| crystal | space group | theory | CIELAB lightness | colour parameter a* | yellowness (b*) | C* value in CIELAB color space |
|---|---|---|---|---|---|---|
| intermetallic Ca₂MgGa₂ | C2/m, No. 12 | r²SCAN | 82 | -2 | 9 | 9 |
| YCo₂GeSi | I4mm, No. 107 | r²SCAN | 70 | 8 | -4 | 9 |
| Cu4AgZn2 | Immm | r²SCAN | 87 | 3 | 12 | 12 |
| intermetallic Sr₂Ag₄ZnAl₃ | P4̄m2, No. 115 | r²SCAN | 88 | -1 | 3 | 3 |
| intermetallic NiRh₄Ga₃ | R3̄m, No. 166 | r²SCAN | 78 | 0.00 | 0.00 | 0.00 |
| La2Ni3IrSb4 | P-4m2 | r²SCAN | 75 | 0.00 | 5 | 5 |
| intermetallic WPd₂Ag | P4/mmm, No. 123 | r²SCAN | 79 | 5 | 2 | 5 |
| intermetallic Zr₅NiSn₃ | P6₃/mcm, No. 193 | r²SCAN | 75 | -3 | 2 | 3 |
| yttrium scandium arsenide Y₅ScAs₆ | C2/m, No. 12 | r²SCAN | 67 | 0.00 | 1 | 1 |
| YAu7Zn5 | Imm2 | r²SCAN | 87 | -1 | 4 | 4 |
| intermetallic Sc₂NiAl₈ | P4/mmm, No. 123 | r²SCAN | 80 | -2 | -2 | 3 |
| strontium copper rhodium oxide SrCu₃Rh₄O₁₂ | Im3̄, No. 204 | r2SCAN+U | 66 | -3 | -2 | 4 |